{"compound": "ScAs3Se6", "space_group": "R3m, rhombohedral", "method": "r²SCAN+D3(BJ)", "volume [Å³/atom]": 23.1}
{"compound": "C2GeSi5", "space_group": "P3m1, trigonal", "method": "HSE06 hybrid DFT", "volume [Å³/atom]": 14.9}